Calculated properties

Calculations on 1,2,4-triazole adsorbed on amorphous SiO2 with 4.1 Si-CH3 per nm² (coverage 0.69 per nm², intact) with r2SCAN+rVV10 (remark: one small patch, and a learned potential made the glass) yield an E_def(surface) of 0.09 eV, an E(adsorbate in adsorbed geometry) − E(relaxed free adsorbate) of 0.01 eV, an interaction energy of adsorbate and substrate frozen in their adsorbed geometries of -0.85 eV and a non-local van der Waals contribution to the adsorption energy of -0.46 eV.